DFT results

TASK on r²SCAN geometries predicts that 4H-SiC (P63mc) with P on 2.78% of the Si sites (1.3×10²¹ cm⁻³) (periodic array of neutral dopants, site beside 4 C (quasi-cubic), at the undoped r2SCAN lattice, site symmetry 3m, no spin-orbit coupling) (remark: the same calculation in HSE06 missed its lab check; another form is close in energy, and other methods may prefer it) has an electron Drude effective mass of 0.435 mₑ and an unscreened plasma frequency of 2.06 eV.